| Crystal | Space group | System | Functional | Remark | Result |
|---|---|---|---|---|---|
| ilmenite-type NiMnO3 | - | (0001) slab | HSE06, as a correction to r2SCAN+rVV10 | - | HSE06-calculated ionization energy (IE) 6.24 eV; E_vac − E_CBM (HSE06, most stable face) 2.97 eV |
| RbW2O4F5 | C2/m, no. 12 | (100) slab, atoms: as cut | HSE06, as a correction to r2SCAN+rVV10 | - | HSE06-calculated ionization energy (IE) 10.16 eV; HSE06 electron affinity 5.74 eV |
| HgV2O6 | C2/m, no. 12 | (201) slab | HSE06, with the vacuum from r2SCAN+rVV10 | - | HSE06-calculated ionization energy (IE) 8.28 eV; E_vac − E_CBM (HSE06, most stable face) 4.93 eV |
| calcium ferrite-type CaAl2O4 | Pnma, no. 62 | (101) slab, against: GaN | HSE06, as a correction to r2SCAN | about 3.9 eV less on a face of like energy | HSE06-calculated ionization energy (IE) 8.55 eV; HSE06 electron affinity 1.79 eV |
| perovskite YScO3 | - | (112) slab, against: SiC | HSE06, as a correction to r2SCAN | - | HSE06-calculated ionization energy (IE) 7.44 eV; HSE06 electron affinity 1.07 eV |
| orthorhombic LaLuO3 | - | (100) slab | HSE06, as a correction to r2SCAN | - | HSE06-calculated ionization energy (IE) 6.45 eV; HSE06 electron affinity 0.08 eV |
| BaTe3O9 | P2_1/m, no. 11 | (101) slab, atoms: as cut | HSE06, as a correction to r2SCAN | - | HSE06-calculated ionization energy (IE) 2.73 eV; HSE06 electron affinity -0.63 eV |
| ZnAuF7 | Imma, no. 74 | (101) slab | HSE06, as a correction to r2SCAN+rVV10 | from the mean of two faces 0.5 eV apart; a learned potential puts a cut that couldn't be used 0.09 J/m² lower | HSE06-calculated ionization energy (IE) 11.24 eV; E_vac − E_CBM (HSE06, most stable face) 8.06 eV |
| Li2BeGeSe4 | I-4, no. 82 | (100) slab, against: water | HSE06, as a correction to r2SCAN+rVV10 | a learned potential puts a cut that couldn't be used 0.05 J/m² lower | HSE06-calculated ionization energy (IE) 6.74 eV; HSE06 electron affinity 3.89 eV |
| RaTe | Fm-3m | (100) surface, against: water | HSE06, as a correction to r2SCAN+rVV10 | - | HSE06-calculated ionization energy (IE) 4.76 eV; HSE06 electron affinity 2.21 eV |
| CuMg2AlSe4 | Pmn2_1, no. 31 | (110) slab, against: water | HSE06, as a correction to r2SCAN+rVV10 | - | HSE06-calculated ionization energy (IE) 6.17 eV; HSE06 electron affinity 3.34 eV |
| TlCl3 | C2/m, no. 12 | (001) slab | HSE06, with the vacuum from r2SCAN+rVV10 | - | HSE06-calculated ionization energy (IE) 8.91 eV; E_vac − E_CBM (HSE06, most stable face) 5.61 eV |
| Ba2Ca2Cu2Ga2O6SeS | P2_1/m, no. 11 | (010) slab | HSE06, as a correction to r2SCAN+rVV10 | about 0.8 eV less on a face of like energy; the crystal distorts in a learned potential | HSE06-calculated ionization energy (IE) 4.77 eV; E_vac − E_CBM (HSE06, most stable face) 3.00 eV |
| VO(AsO4)·3H2O | P-4, no. 81 | (001) slab | HSE06, with the vacuum from r2SCAN+rVV10 | - | HSE06-calculated ionization energy (IE) 8.88 eV; E_vac − E_CBM (HSE06, most stable face) 5.01 eV |
| BSe | P63/mmc | (0001) surface | HSE06, as a correction to r2SCAN+rVV10 | - | HSE06-calculated ionization energy (IE) 5.27 eV; E_vac − E_CBM (HSE06, most stable face) 3.14 eV |
| NdCuO2 | R-3m, no. 166 | (01-12) slab, against: GaAs | HSE06, as a correction to r2SCAN+rVV10 | 4f levels left out | HSE06-calculated ionization energy (IE) 5.39 eV; HSE06 electron affinity 1.62 eV |
| CuMoO4 | P21/m | (001) surface | HSE06, as a correction to r2SCAN+rVV10 | about 1.2 eV less on a face of like energy | HSE06-calculated ionization energy (IE) 9.95 eV; E_vac − E_CBM (HSE06, most stable face) 6.24 eV |
| delafossite CuGaO2 | R-3m, no. 166 | (01-12) slab | HSE06, as a correction to r2SCAN+rVV10 | - | HSE06-calculated ionization energy (IE) 5.79 eV; E_vac − E_CBM (HSE06, most stable face) 3.30 eV |
| ordered CuBSe0.5S1.5 | C2, no. 5 | (11-1) slab | HSE06, as a correction to r2SCAN+rVV10 | - | HSE06-calculated ionization energy (IE) 5.71 eV; HSE06 electron affinity 3.18 eV |
| NaLi5MgTe4 | C2/c, no. 15 | (221) slab, against: InP | HSE06, as a correction to r2SCAN+rVV10 | - | HSE06-calculated ionization energy (IE) 5.04 eV; HSE06 electron affinity 1.68 eV |
| Dy3CdO2(BH4)2Br4F | Pm, no. 6 | (001) slab | HSE06, as a correction to r2SCAN+rVV10 | 4f levels left out | HSE06-calculated ionization energy (IE) 7.92 eV; HSE06 electron affinity 3.29 eV |
| ordered Sn0.5Ge0.5OF2 | P-1, no. 2 | (001) slab | HSE06, as a correction to r2SCAN+rVV10 | - | HSE06-calculated ionization energy (IE) 11.71 eV; HSE06 electron affinity 6.94 eV |
| BiScO4 | I41md | (100) surface | HSE06, as a correction to r2SCAN+rVV10 | - | HSE06-calculated ionization energy (IE) 8.61 eV; E_vac − E_CBM (HSE06, most stable face) 7.22 eV |
| NaTlF4 | P6_3mc, no. 186 | (10-10) slab, against: Si | HSE06, as a correction to r2SCAN+rVV10 | - | HSE06-calculated ionization energy (IE) 10.42 eV; HSE06 electron affinity 5.98 eV |